{"compound": "TeSbBr", "space_group": "P3m1", "method": "PBE0", "calculated direct band gap [eV]": 1.980}